Computed values

According to our DFT code and PySCF (periodic CASCI), Rb₂SiF₆:Mn4+ (P = 6 GPa) has a ⁴T2 absorption of 2.566 eV, a Stokes shift of ⁴T2 of 0.405 eV and an emission energy of 1.797 eV.
According to embedded-cluster CASCI(3,5) on r2SCAN orbitals, K2SiF6:Mn⁴⁺ at 4 GPa has a ⁴T2 absorption of 2.546 eV, a Stokes shift of ⁴T2 of 0.370 eV and an emission energy of 1.799 eV.